| Compound | Case | Functional | Remark | Result |
|---|---|---|---|---|
| (Ca, Ti) co-doped layered hexagonal AlN with 16.7% Ca and 16.7% Ti on the cation sites, layers held flat | clamped to the wurtzite phase's (0001) plane at +3% biaxial strain, one quasi-random Al32Ca8Ti8N48 cell | r²SCAN+rVV10 | - | Q_Bader(Al), mean 2.51 e; Q_Bader(Ca), mean 1.39 e; Q_Bader(Ti), mean 2.04 e; Q_Bader(N), mean -2.24 e |
| Mg-Sn codoped zincblende AlN with 25% and 25% of the cations replaced, respectively | stress-free, one quasi-random Al24Mg12Sn12N48 cell | r²SCAN+rVV10 | - | Q_Bader(Al), mean 2.48 e; Q_Bader(Sn), mean 1.97 e; Q_Bader(Mg), mean 1.69 e; Q_Bader(N), mean -2.16 e |
| layered hexagonal Al0.67Sc0.33N (layers constrained to be planar) co-doped with 2.08% Zn on the cation sublattice and 2.08% O on the anion sublattice | stress-free, one quasi-random Al31Sc16ZnN47O cell | r²SCAN+rVV10 | - | Q_Bader(Al), mean 2.51 e; Q_Bader(Sc), mean 1.89 e; Q_Bader(Zn), mean 1.10 e; Q_Bader(N), mean -2.29 e; Q_Bader(O), mean -1.47 e |
| antipolar orthorhombic (Pbca) Hf0.5Zr0.5O2 with Al on 9.38% of the cation sites and V on 9.38% of the cation sites | stress-free, one quasi-random Hf13Zr13Al3V3O64 cell | r²SCAN+rVV10 | - | Q_Bader(Al), mean 2.60 e; Q_Bader(Hf), mean 2.72 e; Q_Bader(Zr), mean 2.69 e; Q_Bader(V), mean 2.33 e; Q_Bader(O), mean -1.33 e |
| cubic rocksalt (B1) AlN with 16.7% iron substitution on the cation sublattice | stress-free, one quasi-random Al40Fe8N48 cell | r²SCAN+rVV10 | an electronic state is unsure | Q_Bader(Al), mean 2.54 e; Q_Bader(Fe), mean 1.53 e; Q_Bader(N), mean -2.37 e |
| layered hexagonal Al0.75Sc0.25N, held flat, with Si substituted on 6.25% of cation sites and 2.08% of cation sites left vacant for charge compensation | clamped to the wurtzite phase's (0001) plane at +3% biaxial strain, one quasi-random Al32Sc12Si3N48 cell | r²SCAN+rVV10 | - | Q_Bader(Al), mean 2.52 e; Q_Bader(Sc), mean 1.87 e; Q_Bader(Si), mean 3.14 e; Q_Bader(N), mean -2.34 e |
| rock salt AlN with Li on 16.7% of the cation sites and Ta on 16.7% of the cation sites | stress-free, one quasi-random Al32Li8Ta8N48 cell | r²SCAN+rVV10 | - | Q_Bader(Al), mean 2.54 e; Q_Bader(Ta), mean 2.62 e; Q_Bader(Li), mean 0.88 e; Q_Bader(N), mean -2.27 e |
| layered hexagonal (held flat) AlN with Ca on 8.33% of the cation sites and Sn on 8.33% of the cation sites | stress-free, one quasi-random Al40Ca4Sn4N48 cell | r²SCAN+rVV10 | - | Q_Bader(Al), mean 2.51 e; Q_Bader(Ca), mean 1.39 e; Q_Bader(Sn), mean 2.16 e; Q_Bader(N), mean -2.39 e |
| layered hexagonal (held flat) AlN with Mg on 12.5% of the cation sites and Hf on 12.5% of the cation sites, with the dopants confined to every second basal plane | stress-free, Al36Mg6Hf6N48 cell | r²SCAN+rVV10 | - | Q_Bader(Al), mean 2.51 e; Q_Bader(Mg), mean 1.71 e; Q_Bader(Hf), mean 2.36 e; Q_Bader(N), mean -2.39 e |
| Sr-Sn codoped zincblende AlN with 8.33% and 8.33% of the cations replaced, respectively | stress-free, one quasi-random Al40Sr4Sn4N48 cell | r²SCAN+rVV10 | - | Q_Bader(Al), mean 2.48 e; Q_Bader(Sn), mean 1.97 e; Q_Bader(Sr), mean 1.41 e; Q_Bader(N), mean -2.35 e |
| tetragonal P42/nmc ZrO2 co-doped with Al on 3.12% of cation sites and H on 1.56% of anion sites | stress-free, one quasi-random Zr31AlO63H cell | r²SCAN+rVV10 | - | Q_Bader(Al), mean 2.58 e; Q_Bader(Zr), mean 2.69 e; Q_Bader(O), mean -1.36 e; Q_Bader(H), mean -0.61 e |
| rock salt Al0.67Sc0.33N with Ca on 4.17% of the cation sites and Ti on 4.17% of the cation sites | stress-free, one quasi-random Al28Sc16Ti2Ca2N48 cell | r²SCAN+rVV10 | - | Q_Bader(Al), mean 2.52 e; Q_Bader(Sc), mean 1.89 e; Q_Bader(Ca), mean 1.36 e; Q_Bader(Ti), mean 2.10 e; Q_Bader(N), mean -2.24 e |